When an O atom (in C4H13N2OSn; bonded to H and Sn, and to Hf of the surface) of the adsorbed product of the step O-Sn(NMe2)3* + H2O → O-Sn(NMe2)2(OH)* + HNMe2 (earlier: Sn(NMe2)4 binds at O-H and loses NMe2 as HNMe2) on surface-hydroxylated m-HfO2(-111) (2.3 OH_t and 2.3 OH_br per nm²) (coverage 0.76 per nm²) is calculated with r2SCAN+rVV10 (remark: the product may have lower forms), the O–H bond length is 0.96 Å, the O–Sn bond length is 2.07 Å, the d(O–Hf_surf) is 2.18 Å and the vertical position with respect to the top non-H surface atom prior to adsorption is 0.5 Å.

When a surface O atom (bonded to H and Zr, and to C of the adsorbate; 0.8 Å above the adsorbate-free surface's top heavy atom) beside intact adsorbed MeCHO on monoclinic ZrO2(-111) hydroxylated to 4.5 bridged OH groups/nm² (coverage 0.75 per nm²) is calculated with r2SCAN+rVV10 (remark: a bond of the surface opens), the O–H bond length is 0.97 Å, the O–Zr bond length is 2.32 Å and the interatomic distance of the O-C bond (substrate to adsorbate) is 1.49 Å.

When a surface O atom (bonded to H and Ga, and to Ga of the adsorbate; 0.3 Å below the adsorbate-free surface's top heavy atom) beside the adsorbed product of the step O-GaEt2* + O3 → O-GaEt(CH2CH2-OOOH)* (earlier: GaEt3 binds at O-H and loses Et as C2H6) on hydroxylated β-Ga2O3(010) (5.8 terminal OH/nm², 5.8 bridging OH/nm²) (coverage 0.73 per nm²) is calculated with r2SCAN+rVV10 (remark: the product may have lower forms), the O–H bond length is 0.97 Å, the O–Ga bond length is 1.91 Å and the interatomic distance of the O-Ga bond (substrate to adsorbate) is 1.98 Å.

When O on As's site next to interstitial H in zinc-blende AlAs (F-43m) (charge +2, Cs symmetry) is calculated with RPBE at r2SCAN's lattice, the defect bond length d_O-H from a single-k-point calculation in the 64-site supercell is 0.986 Å.

We ran r2SCAN+rVV10 on a surface O atom (bonded to H and 2 Ti; 1.0 Å below the adsorbate-free surface's top heavy atom) beside the adsorbed product of the step O-TiBr3* + H2O → O-TiBr2(OH)* + HBr (earlier: TiBr4 binds at O-H and loses Br as HBr) on hydroxylated (001) surface of anatase TiO2 with 4.7 terminal OH groups per nm² (coverage 0.78 per nm²) (remark: the real surface's full reconstruction is left out; the product may have lower forms) and found that its O–H bond length is 0.97 Å, its minimum O–Ti bond length is 1.92 Å and its largest bond length d(O–Ti) is 2.23 Å.

When a surface O atom (bonded to H and 3 Ta; 2.5 Å below the adsorbate-free surface's top heavy atom) beside intact adsorbed pyridine on amorphous Ta2O5 with 4.7 OH groups/nm² (coverage 0.79 per nm²) is calculated with r2SCAN+rVV10 (remark: one small patch, and a learned potential made the glass; the surface is metastable, as it has a lower form), the O–H bond length is 0.97 Å, the minimum O–Ta bond length is 2.22 Å and the largest bond length d(O–Ta) is 2.36 Å.

We ran r2SCAN+rVV10 on an O atom (in C5H14NOSn; bonded to H and Sn; donating an H bond to O) of the adsorbed product of the step O-Sn(iPr)(NMe2)2* + H2O → O-Sn(iPr)(NMe2)(OH)* + HNMe2 (earlier: Sn(iPr)(NMe2)3 binds at O-H and loses NMe2 as HNMe2) on amorphous InGaZnO4 with 6.9 OH per nm² (coverage 0.86 per nm²) (remark: one small patch, and a learned potential made the glass; the surface is metastable, as it has a lower form; the product may have lower forms) and found that its O–H bond length is 0.97 Å, its O–Sn bond length is 2.02 Å, its H-to-acceptor separation in the H bond donated to oxygen is 2.17 Å and its vertical position with respect to the top non-H surface atom prior to adsorption is 0.5 Å.

We ran r2SCAN+rVV10 on an O atom (bonded to H and C) of intact adsorbed acetic acid on clean Pd(111) (coverage 0.95 per nm²) and found that its O–H bond length is 1.00 Å, its O–C bond length is 1.31 Å and its vertical position with respect to the top non-H surface atom prior to adsorption is 2.9 Å.